DFT results

| crystal | space group | system | theory | result | measured |
|---|---|---|---|---|---|
| Rh5Ni | No. 123 | [001] axis strained uniaxially by -1% | DFT-r2SCAN | lattice parameter a 2.688 Å; c 10.93 Å; ρ 12.05 g/cm³; average nearest-neighbor distance 2.610 Å; minimum first-shell distance around Ni 2.544 Å; distance from nickel to the furthest atom in its first coordination sphere 2.688 Å | - |
| ZnIn3PTe4 | No. 1 | - | DFT-HSE06 | lattice parameter a 6.161 Å; b 7.509 Å; c 7.532 Å; ρ 5.446 g/cm³; average nearest-neighbor distance 2.594 Å; average bond length from Te to its 3 closest atoms 2.785 Å | - |
| YScAg4 | C2/m | +1% biaxial strain in the (010) plane | DFT-r2SCAN | lattice parameter a 9.827 Å; b 3.581 Å; c 7.358 Å; ρ 7.799 g/cm³; average nearest-neighbor distance 2.930 Å; minimum first-shell distance around Y 3.038 Å | - |
| ordered Sn0.25Si0.75 | No. 42 | - | DFT-r2SCAN | lattice parameter a 4.023 Å; b 9.639 Å; c 10.18 Å; ρ 3.415 g/cm³; average nearest-neighbor distance 2.418 Å | - |
| Y2AlInO6 | Cm | -3% biaxial strain in the (100) plane | DFT-HSE06 | lattice parameter a 6.266 Å; b 10.23 Å; c 11.53 Å; ρ 5.604 g/cm³; average nearest-neighbor distance 1.969 Å; minimum first-shell distance around O 1.809 Å | - |
| La2NiN2 | No. 139 | - | DFT-r2SCAN | lattice parameter a 3.760 Å; c 12.04 Å; ρ 7.108 g/cm³; average nearest-neighbor distance 2.078 Å | - |
| AlAsO4 | No. 65 | - | DFT-r2SCAN | lattice parameter a 5.995 Å; b 6.328 Å; c 2.829 Å; ρ 5.133 g/cm³; average nearest-neighbor distance 1.828 Å | AlAsO4 (trigonal, P3121): density 3.359 g/cm³ |
| HfTe | No. 187 | at a pressure of 8 GPa | DFT-r2SCAN | lattice parameter a 3.644 Å; c 3.814 Å; ρ 11.59 g/cm³; average nearest-neighbor distance 2.840 Å; minimum first-shell distance around Hf 2.840 Å; distance from hafnium to the furthest atom in its first coordination sphere 2.840 Å | - |
| KCaAs | No. 129 | - | DFT-r2SCAN | lattice parameter a 5.110 Å; c 7.679 Å; ρ 2.552 g/cm³; average nearest-neighbor distance 3.072 Å | - |
| ordered Ta0.5Nb0.5WMo4 | No. 2 | biaxially strained by -1.2% in the (100) plane | DFT-r2SCAN | lattice parameter a 5.296 Å; b 6.273 Å; c 6.848 Å; ρ 12.32 g/cm³; average nearest-neighbor distance 2.704 Å; minimum first-shell distance around Ta 2.743 Å | - |
| Zr3PtNi2Zn3 | P-62m | - | DFT-PBEsol | lattice parameter a 6.920 Å; c 3.423 Å; ρ 9.151 g/cm³; average nearest-neighbor distance 2.596 Å | - |
| Mg4ZnS4Te | I-4 | - | DFT-r2SCAN | lattice parameter a 9.100 Å; c 5.755 Å; ρ 2.916 g/cm³; average nearest-neighbor distance 2.439 Å | - |
| TaVIr6Al4 | I4/mmm | +2.4% uniaxial strain along [001] | DFT-PBEsol | lattice parameter a 4.043 Å; c 20.41 Å; ρ 14.87 g/cm³; average nearest-neighbor distance 2.615 Å; minimum first-shell distance around Al 2.589 Å; distance from aluminum to the furthest atom in its first coordination sphere 2.595 Å | - |
| Ca3SSe2 | No. 164 | at a pressure of 1 GPa | DFT-r2SCAN | lattice parameter a 4.121 Å; c 10.10 Å; ρ 3.468 g/cm³; average nearest-neighbor distance 2.904 Å; minimum first-shell distance around Se 2.937 Å; distance from selenium to the furthest atom in its first coordination sphere 2.938 Å | - |
| InGa2AlSb4 | I-4 | +2% uniaxial strain along [110] | DFT-r2SCAN | lattice parameter a 6.314 Å; c 12.36 Å; ρ 5.181 g/cm³; average nearest-neighbor distance 2.685 Å; minimum first-shell distance around In 2.818 Å; distance from indium to the furthest atom in its first coordination sphere 2.833 Å | - |
| ordered Cd0.2Zn0.8S0.6Te0.4 | No. 160 | at a pressure of 2 GPa | DFT-HSE06 | lattice parameter a 4.061 Å; c 49.95 Å; ρ 5.066 g/cm³; average nearest-neighbor distance 2.399 Å; minimum first-shell distance around Te 2.564 Å; distance from tellurium to the furthest atom in its first coordination sphere 2.784 Å | - |